DFT results

r2SCAN + spin-orbit coupling gives MnCoAl<sub>2</sub> [P4/mmm] an orbital moment per Mn atom (M ∥ c) of 0.021 μ_B and an orbital contribution to the Mn magnetic moment with spins oriented along the a axis of 0.014 μ_B.
r2SCAN + spin-orbit coupling predicts that Fe2Pd6Ga [Fmmm] has an orbital moment per Fe atom (M ∥ c) of 0.036 μ_B and an orbital contribution to the Fe magnetic moment with spins oriented along the a axis of 0.036 μ_B.
r2SCAN + spin-orbit coupling gives Cu<sub>2</sub>FeIrO<sub>4</sub> [P-3m1] an iron orbital moment m<sub>orb</sub> for the [0.09 0.18 1] spin direction of 0.026 μ_B and an iron orbital moment m<sub>orb</sub> for the [0.50 1 −0.01] spin direction of 0.019 μ_B.
r2SCAN + spin-orbit coupling gives FePd12Cu3 [P4/mmm] an orbital moment per Fe atom (M ∥ c) of 0.066 μ_B and an orbital contribution to the Fe magnetic moment with spins oriented along the a axis of 0.062 μ_B.
r2SCAN + spin-orbit coupling gives Co2Pd8Pt [C2/m] a cobalt orbital moment m<sub>orb</sub> for the [0.31 0 1] spin direction of 0.096 μ_B and a platinum orbital moment m<sub>orb</sub> for the [0.31 0 1] spin direction of 0.096 μ_B.
r2SCAN + spin-orbit coupling predicts that Ti<sub>2</sub>FeRh<sub>2</sub>CuAl<sub>2</sub> [P-4m2] has an orbital moment per Fe atom (M ∥ c) of 0.025 μ_B and an orbital contribution to the Fe magnetic moment with spins oriented along the a axis of 0.028 μ_B.
r2SCAN + spin-orbit coupling gives La<sub>2</sub>NiN<sub>3</sub> [Immm] an orbital contribution to the Ni magnetic moment with spins oriented along the a axis of 0.013 μ_B.
r2SCAN + spin-orbit coupling predicts that Nb2Fe3Zn [R-3m] has an orbital moment per Fe atom (M ∥ c) of 0.048 μ_B and an orbital contribution to the Fe magnetic moment with spins oriented along the a axis of 0.047 μ_B.
r2SCAN + spin-orbit coupling gives HfMn<sub>2</sub>Pt<sub>5</sub> [I4/mmm] an orbital moment per Hf atom (M ∥ c) of -0.012 μ_B, an orbital moment per Mn atom (M ∥ c) of 0.037 μ_B, an orbital contribution to the Hf magnetic moment with spins oriented along the a axis of -0.014 μ_B and an orbital contribution to the Mn magnetic moment with spins oriented along the a axis of 0.030 μ_B.
r2SCAN + spin-orbit coupling predicts that InGaIrO<sub>6</sub> [P-31c] has an iridium orbital moment m<sub>orb</sub> for the [0.35 0 1] spin direction of -0.017 μ_B, an oxygen orbital moment m<sub>orb</sub> for the [0.35 0 1] spin direction of 0.009 μ_B and an Ir orbital moment for magnetization along [120] of -0.003 μ_B.
r2SCAN + spin-orbit coupling gives SrFe2Ga3 [Cmcm] an orbital moment per Fe atom (M ∥ c) of 0.066 μ_B and an orbital contribution to the Fe magnetic moment with spins oriented along the a axis of 0.057 μ_B.
r2SCAN + spin-orbit coupling gives Ca2MnO4 [I41/acd] an orbital moment per Mn atom (M ∥ c) of -0.015 μ_B and an orbital contribution to the Mn magnetic moment with spins oriented along the a axis of -0.014 μ_B.